With DFT (PBEsol), we obtain for polar orthorhombic (Pca21) Hf0.5Zr0.5O2 with Y on 6.25% of the cation sites and H on 3.12% of the anion sites (stress-free, one quasi-random Hf15Zr15Y2O62H2 cell) (remark: not checked against measurements) an average ion-clamped dielectric constant ε_∞ of 5.29.
Calculations on the dissociation step *CCHCHC → *CHCHC + *C on the (100) facet of Rh with optB88-vdW//rev-vdW-DF2 (remark: not checked against measurements) yield an energy of reaction with all species adsorbed separately of 0.11 eV.
With DD-PBE0 on HSE06 geometries, we obtain for a Cl(Si) center in Si (charge 0, spin 1/2, about C1 symmetry, nucleus: Si with 3 Si at 2.31 Å, 4.35 Å from the atom with the most spin) (remark: may be spin-contaminated; rough, as it's sensitive to the k-mesh; the isotropic part lacks core polarization) a ²⁹Si Fermi contact term of 58.6 MHz and an A_dip(²⁹Si) (A∥ = A_iso + 2A_dip) of 28.7 MHz.
With rev-vdW-DF2, we obtain for the band of the O-H stretch of hydrogen-bonded OH bonded to Si (the higher in wavenumber of 2 such; one mode per cell) at the reacting site after the step Hf-O-H* + ZnEt2 → Hf-O-ZnEt* + C2H6 (earlier: HfCl4 binds at O-H and loses Cl as HCl, then H2O replaces the grafted group's Cl with OH, releasing HCl (three times)) on hydroxylated (101) face of α-cristobalite SiO2 with 4.9 OH nm⁻² present as single silanols (simulation cell of 1.6 nm²) (remark: such values missed their lab check in r2SCAN+rVV10; the product may have lower forms) a vibrational frequency in the harmonic approximation of 3292 cm-1.
Calculations on an extra W atom in amorphous Si2N2O (mean over cells' lowest sites) with r2SCAN meta-GGA (remark: not checked against measurements; a learned potential made the glass; the guest binds to a flaw of the glass in some cells) yield a (2+/1+) defect level above the top of the valence band of 0.67 eV and a (1+/0) defect level above the top of the valence band of 1.57 eV.
With rev-vdW-DF2, we obtain for the elementary reaction ZrCl4(ads) + AlCl2(ads) → AlCl3(ads) + ZrCl3(ads) on the Al-terminated (110) surface of ZrAl3 (D0_23) (remark: this method puts whole depositions too far uphill) an energy of reaction with all species adsorbed separately of 0.49 eV.
Calculations on the exchange reaction TaH2(CH3)Cl2(g) + AlH3(g) → TaH3Cl2(g) + AlH2(CH3)(g) with ωB97X-D3(BJ) yield an internuclear separation of the reacting Ta–C bond in the first reactant of 2.12 Å, a BO_Mayer(Ta–C) of the reacting bond in reactant 1 of 1.11, a Hirshfeld atomic charge on tantalum in reactant 1 of 0.59 e, an internuclear distance of the reacting Al–H bond in the second reactant of 1.59 Å, a Mayer bond order in reactant 2 of the Al–H bond involved in the reaction of 0.95 and a Hirshfeld partial charge on the Al atom of the second reactant of 0.49 e.
With r2SCAN meta-GGA, we obtain for an O atom (bonded to 1 In, 1 Ga and 2 Zn; to 1 Ga and 2 Zn without the defect; 2.94 Å from the defect) at interstitial H (charge -1; as H on metal; nearest metals Zn at 1.6 Å, In at 2.0 Å, Zn at 2.4 Å, Zn at 2.6 Å and Zn at 3.2 Å) in non-crystalline In–Ga–Zn oxide with [In]:[Ga]:[Zn] = 5:1:6 (remark: not checked against measurements; a learned potential made the glass; usually not the lowest form at this charge; includes a lasting rearrangement of the glass; without the cell's charged background, about 0.2 eV higher per unit of positive charge; with the core hole its sign may differ) an O 1s XPS binding energy shift (initial-state approximation) referenced to the mean of all O sites in the defect-free film of -0.03 eV and an initial-state O 1s core-level binding energy shift relative to the same atom in the defect-free structure of 0.61 eV.